DFT results

polar orthorhombic HfO₂ (No. 29), C_O–Si_Hf center, charge +1, spin 1/2, on the O site with 4 Hf at a mean 2.18 Å, about C1 symmetry, nucleus: Hf with 7 O at 2.03 to 2.27 Å, 3.47 Å from the atom with the most spin | r2SCAN on HSE06 geometries (remark: the electron may be partly the host's own; the isotropic part lacks core polarization) | isotropic hyperfine coupling constant of ¹⁷⁷Hf 15.0 MHz | ¹⁷⁷Hf dipolar HFC A_dip (A∥ = A_iso + 2A_dip) 1.10 MHz